Relaxed structures from a DFT study of the etch step (*O)3Si(OH) + HF(g) + HF(g) → (*O)3SiF + HF(g) + H2O(g) (HF replacing OH, with a second HF as the proton's relay) on amorphous SiO2 with 2.1 OSiMe3 and 2.1 OH per nm²

They can include metastable forms, forms that only their symmetry keeps from distorting, and reference structures, such as a clean host or a free molecule. Many lattices were held, and may come from another functional. Learned potentials proposed many of the starting structures, and made any amorphous part.

A slab (9 C, 2 F, 38 H, 60 O and 32 Si atoms), relaxed in r2SCAN+rVV10 with the first 34 atoms held:
141
Lattice="12.0481 0 0 -0.1842 12.0409 0 0 0 27.5" pbc="T T F"
H 6.495 8.504 6
H 1.397 2.37 6.221
H 5.891 4.253 6.189
H 11.44 11.547 6.235
O 0.269 11.591 6.618
O 0.771 2.226 6.933
O 8.161 3.645 7.092
H 10.633 4.226 7.212
Si 6.606 3.958 7.436
Si 6.571 8.685 7.449
Si 0.771 0.764 7.654
O 7.192 10.182 7.743
H 2.94 4.14 7.884
Si 9.444 3.98 8.027
O 5.941 2.668 8.148
O 7.549 7.546 8.092
O 5.076 8.57 8.086
O 2.237 0.405 8.21
O 6.488 5.182 8.481
O 9.145 0.083 8.704
O 11.695 0.874 8.784
O 9.067 5.368 8.81
O 3.884 10.753 8.875
O 9.703 2.679 8.951
Si 7.654 6.183 8.968
Si 7.948 10.878 9
Si 3.326 0.06 9.347
Si 10.2 1.178 9.301
Si 4.285 9.267 9.312
O 8.806 9.659 9.647
O 2.968 8.441 9.835
O 6.863 11.426 10.101
O 5.329 9.28 10.562
O 2.308 11.819 10.685
Si 3.014 4.293 9.33
O 3.01 5.89 9.453
O 4.474 1.161 9.661
Si 5.365 2.515 9.667
O 4.387 3.749 9.991
O 1.809 3.583 10.153
O 7.305 6.452 10.521
Si 2.845 7.015 10.57
O 6.536 2.611 10.8
O 10.338 1.097 10.906
Si 9.191 9.484 11.221
O 1.404 6.779 11.274
O 10.65 10.06 11.523
O 11.742 3.259 11.558
O 4.141 7.018 11.567
Si 1.31 3.311 11.676
O 9.005 7.972 11.722
Si 7.093 11.5 11.696
O 9.041 3.175 11.782
Si 10.455 2.36 11.934
Si 4.967 8.387 11.906
Si 7.607 2.439 12.01
Si 7.668 7.075 11.958
Si 2.012 0.29 12.139
O 7.949 0.857 12.073
O 8.139 10.345 12.119
O 1.983 1.922 12.225
O 0.325 11.831 12.388
O 6.411 7.98 12.517
O 1.72 4.574 12.637
Si 1.171 6.113 12.749
O 5.823 11.315 12.684
Si 11.399 10.637 12.839
O 3.98 9.235 12.859
O 7.966 5.979 13.085
O 2.773 11.604 13.247
O 11.714 6.103 13.349
O 10.713 1.844 13.429
O 0.214 9.373 13.36
O 7.085 2.777 13.505
O 1.946 7.199 13.696
O 10.342 11.287 13.909
Si 3.354 10.255 13.95
H 7.838 10.187 14.053
Si 5.91 11.289 14.324
Si 1.133 8.468 14.351
Si 10.291 0.759 14.55
Si 8.311 6.194 14.677
O 9.704 7.037 14.758
O 7.172 10.318 14.752
O 6.198 0.726 14.91
O 8.733 1.076 14.882
Si 7.333 1.882 14.862
Si 11.229 6.52 14.874
O 2.266 9.495 14.879
O 4.565 10.667 14.932
H 4.165 2.899 15.019
H 6.72 7.76 14.966
H 4.775 4.561 15.089
H 1.992 0.326 15.366
O 8.614 4.812 15.405
O 7.105 6.996 15.407
O 0.107 7.783 15.389
C 4.404 3.727 15.694
H 7.944 4.192 15.751
O 11.156 0.937 15.871
O 11.447 5.301 15.88
O 7.072 2.836 16.129
H 11.45 10.032 16.101
H 3.469 4.05 16.163
H 7.833 10.29 16.154
C 1.858 0.61 16.412
H 2.095 1.676 16.49
H 2.598 0.061 17.003
Si 0.127 0.254 16.995
Si 5.659 3.23 16.977
F 8.236 10.319 17.031
C 11.632 10.476 17.081
H 4.887 0.907 17.302
H 10.167 2.954 17.367
H 1.374 3.722 17.534
Si 11.381 5.126 17.539
H 6.488 5.508 17.498
H 0.413 9.931 17.543
H 10.735 10.287 17.678
H 8.23 11.804 17.665
H 1.769 5.428 17.785
H 9.113 4.272 17.877
H 9.949 7.116 17.919
F 8.405 0.649 17.988
C 5.137 1.746 17.956
C 10.114 3.851 17.989
C 1.059 4.636 18.046
C 6.115 4.654 18.071
H 11.654 7.541 18.092
C 10.915 6.764 18.298
H 5.944 1.428 18.623
H 4.255 1.975 18.563
H 5.234 4.992 18.627
C 11.876 1.002 18.664
H 0.147 2.043 18.732
H 6.876 4.365 18.801
H 10.816 0.949 18.928
H 10.232 3.54 19.032
H 1.134 4.46 19.124
H 0.391 0.43 19.41
H 10.82 6.667 19.385

A slab (9 C, 2 F, 38 H, 60 O and 32 Si atoms), relaxed in r2SCAN+rVV10 with the first 34 atoms held:
141
Lattice="12.0481 0 0 -0.1842 12.0409 0 0 0 27.5" pbc="T T F"
H 6.495 8.504 6
H 1.397 2.37 6.221
H 5.891 4.253 6.189
H 11.44 11.547 6.235
O 0.269 11.591 6.618
O 0.771 2.226 6.933
O 8.161 3.645 7.092
H 10.633 4.226 7.212
Si 6.606 3.958 7.436
Si 6.571 8.685 7.449
Si 0.771 0.764 7.654
O 7.192 10.182 7.743
H 2.94 4.14 7.884
Si 9.444 3.98 8.027
O 5.941 2.668 8.148
O 7.549 7.546 8.092
O 5.076 8.57 8.086
O 2.237 0.405 8.21
O 6.488 5.182 8.481
O 9.145 0.083 8.704
O 11.695 0.874 8.784
O 9.067 5.368 8.81
O 3.884 10.753 8.875
O 9.703 2.679 8.951
Si 7.654 6.183 8.968
Si 7.948 10.878 9
Si 3.326 0.06 9.347
Si 10.2 1.178 9.301
Si 4.285 9.267 9.312
O 8.806 9.659 9.647
O 2.968 8.441 9.835
O 6.863 11.426 10.101
O 5.329 9.28 10.562
O 2.308 11.819 10.685
Si 3.016 4.3 9.33
O 3.034 5.896 9.454
O 4.476 1.159 9.661
Si 5.363 2.513 9.665
O 4.382 3.742 9.994
O 1.801 3.611 10.155
O 7.312 6.455 10.52
Si 2.857 7.019 10.572
O 6.537 2.612 10.796
O 10.334 1.098 10.907
Si 9.195 9.478 11.215
O 1.407 6.778 11.26
O 10.665 10.045 11.476
O 11.732 3.265 11.559
O 4.137 7.027 11.583
Si 1.301 3.324 11.675
O 9.012 7.969 11.734
Si 7.101 11.492 11.696
O 9.039 3.174 11.791
Si 10.453 2.359 11.935
Si 4.959 8.399 11.924
Si 7.604 2.436 12.004
Si 7.661 7.088 11.956
Si 2.008 0.302 12.136
O 7.948 0.856 12.076
O 8.156 10.348 12.117
O 1.979 1.936 12.215
O 0.312 11.851 12.356
O 6.419 7.999 12.503
O 1.692 4.584 12.65
Si 1.16 6.129 12.734
O 5.838 11.306 12.69
O 3.94 9.299 12.796
Si 11.405 10.637 12.786
O 7.962 5.962 13.063
O 11.687 6.156 13.309
O 0.237 9.389 13.312
O 2.744 11.639 13.277
O 10.718 1.837 13.432
O 7.074 2.773 13.501
O 1.922 7.202 13.7
O 10.318 11.262 13.843
Si 3.346 10.272 13.938
H 7.855 10.186 14.137
Si 1.134 8.492 14.328
Si 5.906 11.289 14.328
Si 10.286 0.718 14.51
Si 8.382 6.036 14.632
Si 7.338 1.868 14.842
H 5.235 4.647 14.835
O 9.699 6.973 14.819
F 4.744 7.38 14.774
O 7.172 10.356 14.807
O 6.185 0.737 14.899
O 8.739 1.059 14.881
Si 11.26 6.546 14.854
O 2.258 9.513 14.871
O 4.553 10.681 14.925
H 4.112 3.294 14.993
H 5.632 7.097 14.974
O 8.779 4.581 15.171
O 7.134 6.721 15.435
O 0.069 7.854 15.365
C 4.642 4.073 15.553
H 8.162 4.064 15.721
O 11.185 0.811 15.83
O 11.595 5.321 15.815
H 3.894 4.762 15.957
H 7.318 7.45 16.069
H 7.271 9.497 16.074
O 7.127 2.787 16.154
H 10.704 9.735 16.215
H 1.47 11.158 16.525
H 0.67 2.716 16.729
F 7.348 8.902 16.836
Si 5.707 3.348 16.893
H 1.984 3.877 16.932
H 4.565 1.153 17.021
H 9.304 10.492 16.987
C 10.383 10.334 17.07
Si 11.279 11.956 17.212
H 1.771 0.646 17.406
C 1.038 3.529 17.36
Si 11.851 4.915 17.4
C 1.066 11.727 17.366
H 9.798 3.546 17.592
H 6.76 5.462 17.633
C 4.873 1.919 17.738
H 1.418 6.741 17.86
H 10.546 9.731 17.97
C 10.216 4.403 18.126
C 6.281 4.611 18.124
H 9.497 5.225 18.054
H 3.976 2.268 18.259
C 0.477 6.399 18.301
H 11.822 7.236 18.264
H 1.311 11.174 18.279
H 1.247 3.127 18.356
H 9.709 1.061 18.53
H 5.526 1.449 18.479
C 10.776 0.856 18.662
H 5.432 4.997 18.697
H 11.284 1.811 18.814
H 6.994 4.175 18.83
H 10.309 4.134 19.183
H 0.662 6.164 19.354
H 10.888 0.267 19.578

A slab (9 C, 1 F, 35 H, 59 O and 32 Si atoms), relaxed in r2SCAN+rVV10 with the first 34 atoms held:
136
Lattice="12.0481 0 0 -0.1842 12.0409 0 0 0 27.5" pbc="T T F"
H 6.495 8.504 6
H 1.397 2.37 6.221
H 5.891 4.253 6.189
H 11.44 11.547 6.235
O 0.269 11.591 6.618
O 0.771 2.226 6.933
O 8.161 3.645 7.092
H 10.633 4.226 7.212
Si 6.606 3.958 7.436
Si 6.571 8.685 7.449
Si 0.771 0.764 7.654
O 7.192 10.182 7.743
H 2.94 4.14 7.884
Si 9.444 3.98 8.027
O 5.941 2.668 8.148
O 7.549 7.546 8.092
O 5.076 8.57 8.086
O 2.237 0.405 8.21
O 6.488 5.182 8.481
O 9.145 0.083 8.704
O 11.695 0.874 8.784
O 9.067 5.368 8.81
O 3.884 10.753 8.875
O 9.703 2.679 8.951
Si 7.654 6.183 8.968
Si 7.948 10.878 9
Si 3.326 0.06 9.347
Si 10.2 1.178 9.301
Si 4.285 9.267 9.312
O 8.806 9.659 9.647
O 2.968 8.441 9.835
O 6.863 11.426 10.101
O 5.329 9.28 10.562
O 2.308 11.819 10.685
Si 3.01 4.292 9.329
O 3.018 5.89 9.453
O 4.472 1.161 9.66
Si 5.362 2.515 9.664
O 4.377 3.742 9.992
O 1.796 3.598 10.154
O 7.296 6.469 10.513
Si 2.858 7.017 10.565
O 6.537 2.623 10.784
O 10.338 1.098 10.908
Si 9.186 9.477 11.219
O 1.414 6.789 11.27
O 10.67 10.017 11.483
O 11.731 3.268 11.572
O 4.138 7.025 11.576
Si 1.3 3.314 11.674
O 9.007 7.962 11.733
Si 7.104 11.49 11.707
O 9.036 3.172 11.776
Si 10.447 2.358 11.938
Si 4.976 8.39 11.914
Si 7.594 2.449 12.003
Si 7.671 7.071 11.957
Si 1.996 0.292 12.132
O 7.928 0.869 12.08
O 8.154 10.349 12.098
O 1.972 1.926 12.22
O 0.307 11.833 12.348
O 6.405 7.943 12.537
O 1.71 4.578 12.643
Si 1.179 6.121 12.732
O 5.838 11.301 12.705
Si 11.389 10.631 12.792
O 3.982 9.242 12.865
O 7.99 5.908 13.012
O 11.707 6.138 13.309
O 0.225 9.389 13.347
O 2.736 11.61 13.259
O 10.719 1.837 13.436
O 7.048 2.832 13.479
O 1.931 7.192 13.716
O 10.312 11.271 13.835
Si 3.353 10.271 13.946
Si 1.129 8.485 14.339
Si 5.891 11.37 14.342
Si 10.236 0.715 14.495
Si 8.514 5.725 14.534
O 9.128 4.234 14.708
O 8.698 1.089 14.848
Si 7.326 1.963 14.848
O 6.152 0.829 14.863
Si 11.278 6.508 14.852
O 9.696 6.815 14.851
O 2.273 9.49 14.882
F 7.111 10.51 14.858
O 4.544 10.719 14.93
H 5.101 4.744 15.125
H 9.977 4.177 15.165
H 3.99 3.385 15.326
H 6.702 6.7 15.39
O 0.07 7.815 15.377
O 7.288 5.959 15.568
O 11.104 0.798 15.845
O 11.609 5.241 15.793
C 4.58 4.134 15.866
O 7.121 2.826 16.176
H 10.464 9.695 16.203
H 3.879 4.784 16.401
H 8.998 10.546 16.693
H 1.197 10.985 16.698
H 0.517 2.598 16.836
Si 5.786 3.327 17.041
H 1.909 3.673 16.987
C 10.035 10.336 16.977
H 4.615 1.137 17.079
Si 11.008 11.904 17.226
C 0.941 3.416 17.426
Si 11.852 4.881 17.41
C 0.759 11.546 17.529
H 9.666 3.694 17.585
H 1.522 0.425 17.651
C 4.981 1.842 17.831
H 1.521 6.626 17.798
H 6.89 5.349 17.933
H 10.01 9.759 17.908
C 10.171 4.508 18.116
H 9.524 5.39 18.051
H -0.088 7.229 18.199
C 0.564 6.353 18.253
H 9.416 1.124 18.394
H 4.125 2.154 18.44
H 1.118 3.052 18.443
C 6.402 4.474 18.364
H 0.89 10.945 18.435
H 5.675 1.307 18.487
C 10.449 0.843 18.623
H 11.008 1.761 18.82
H 7.126 3.962 19.007
H 5.577 4.812 18.998
H 10.231 4.223 19.171
H 0.745 6.133 19.31
H 10.438 0.253 19.545
